Computed values

HSE06@PBE predicts that a (0001) slab of β-Ge3N4 (t_film = 7.7 Å) has a calculated bandgap of 1.95 eV.
r²SCAN predicts that a (010) slab of monoclinic Al1 Ga3 N2 P2 (Cm, monoclinic) (t_film = 3.5 Å) has a calculated bandgap of 2.85 eV.
GGA-PBEsol predicts that a (10-11) slab of trigonal Al2 Ca1 Ge2 (P-3m1, trigonal) (t_film = 13.0 Å) has a calculated bandgap of 0.00 eV.
GGA-PBE predicts that a (010) slab of orthorhombic Cr1 H1 Ti1 (Amm2, orthorhombic) (t_film = 6.4 Å) (remark: doubtful) has a calculated bandgap of 0.00 eV.
revPBE predicts that GaInAsSb (R3m) has a calculated bandgap of 0.00 eV.
LDA gives a (100) slab of orthorhombic Cd4 S3 Se2 Zn1 (Imm2, orthorhombic) (t_film = 8.2 Å) a calculated bandgap of 1.61 eV.
PW91 gives a (11-20) slab of rhombohedral Pd1 Pt1 Te2 (R3m, rhombohedral) (t_film = 8.0 Å) a calculated bandgap of 0.00 eV.
revPBE gives MoCrC2 (P-3m1) a calculated bandgap of 0.00 eV.
GGA-PBEsol predicts that monoclinic Ge2 Si3 Sn1 (Cm, monoclinic) (remark: doubtful: the gap is so narrow that the bands may be crossed or inverted) has a calculated bandgap of 0.04 eV.
LDA predicts that a (100) slab of tetragonal Al1 As3 In2 (I-4m2, tetragonal) (t_film = 4.2 Å) has a calculated bandgap of 1.50 eV.
LDA gives the (010) surface of GeSi5 (Imm2) (5.8 Å film, hydrogen-capped) a calculated bandgap of 1.38 eV.
r²SCAN predicts that SnGeSi2O8 (C2) has a calculated bandgap of 4.15 eV.
GGA-PBE predicts that a (110) slab of cubic GaN (t_film = 9.6 Å) has a calculated bandgap of 1.45 eV. Experiment gives bulk GaN (sphalerite, F-43m) a band gap of 3.27 eV.
rev-vdW-DF2 predicts that monoclinic Br1 I3 P4 Sn4 (Cm, monoclinic) has a calculated bandgap of 0.35 eV.
r²SCAN gives hexagonal Fe2 Ge1 Si1 (P-6m2, hexagonal) a calculated bandgap of 0.00 eV.
LDA predicts that rhombohedral Bi1 Sb1 Te3 (R3m, rhombohedral) (remark: doubtful: the gap is so narrow that the bands may be crossed or inverted) has a calculated bandgap of 0.04 eV.